Ni3Mo2N4 (R-3m) by r²SCAN → formation energy -0.24 eV/atom
Fe17O32Rb13 (No. 5) by r²SCAN+U → formation energy -1.72 eV/atom
Fe2GaMnN4 (No. 121) by r²SCAN → formation energy -0.28 eV/atom
BMnO5Y (No. 158) by r²SCAN+U → formation energy -2.80 eV/atom
MnO5ScTi (No. 9) by r²SCAN+U → formation energy -3.05 eV/atom
AlGaPt (No. 166) by r²SCAN → formation energy -0.81 eV/atom
AuSiNS (P21/c) by r²SCAN+rVV10 → formation energy -0.64 eV/atom
manganese(II) orthosilicate (Mn2SiO4) (No. 70) by r²SCAN+U+rVV10 → formation energy -2.50 eV/atom; vs experiment: Mn2SiO4 (Pnma): formation enthalpy = -1730.5 kJ/mol (298 K)
La2Nb2O7 (No. 227) by r²SCAN → formation energy -3.25 eV/atom
HfSi6 (No. 51) by r²SCAN → formation energy -0.01 eV/atom
BiIn3Te6 (No. 62) by r²SCAN+rVV10 → formation energy -0.35 eV/atom
S7TiV2 (No. 2) by r²SCAN+rVV10 → formation energy -1.07 eV/atom